Simulation summary

LuGaF6 (space group #148) | r2SCAN | volume 14.6 Å^3/atom
NaOsCl6 (space group #148) | r²SCAN+rVV10 | volume 24.2 Å^3/atom